{"formula": "HgBr", "sg": "I4/mmm", "xc": "HSE06+D3", "remark": "doubtful: two programs disagree under rev-vdW-DF2", "cell parameter a [Å]": 4.765, "observed": "a = 4.65, c = 11.12 Å (calomel type (D3_1))"}